First-principles data

At the r²SCAN+D3(BJ)-ATM level, cubic IrRbK2H6 [Fm-3m] shows a volume of 15.0 Å³ per atom.